DFT results

TiTa2Mo (space group Immm, orthorhombic), (010) face, 4.6 Å thick by MS-B86bl (remark: doubtful: it includes the strain energy of another functional's geometry) → surface formation energy 2.41 J m-2
Hf2SiAsTe2 (space group P-4m2, tetragonal) by HSE06+D3(BJ) → electronic density of states near the Fermi level (within about 0.2 eV) 0.193 states/eV per atom
Ba2SbH (space group P4/nmm, tetragonal) by GGA-PBEsol → mean atomic volume 30.7 Å^3/atom
HfVO4, (001) film, about 10 Å thick ({110} on the underlying tetragonal axes), with Se for the outermost O by GGA-PBEsol (remark: doubtful: the k-mesh, or the interpolation on it, may be too coarse) → magnetization M 0.23 Bohr magnetons per atom
LaCoGe3 (space group I4mm, tetragonal), (100) face, 4.3 Å thick by GGA-PBEsol → electronic density of states near the Fermi level (within about 0.2 eV) 0.974 states/eV per atom
Sn4Si4CGe7 (space group P1, triclinic), Sb dopant on a Si site (site 4 of 4), 1 out of 8 by HSE → theoretical occupied-unoccupied gap 0.000 eV
Y2RuCoSi2 (space group P-4m2, tetragonal), neutral Y-site vacancy, vs. pure elements, 24 atoms/cell by WC (remark: doubtful: it includes the strain energy of another functional's geometry) → energy of formation 3.80 eV
TiPt2S5Se (space group P3m1, trigonal) by rVV10 → electronic density of states near the Fermi level (within about 0.4 eV) 0.210 states/eV per atom, arithmetic mean of the Voigt and Reuss shear moduli 29.29 GPa, VRH Young's modulus 72.77 GPa, C11 157.8 GPa, C12 47.25 GPa, C13 24.78 GPa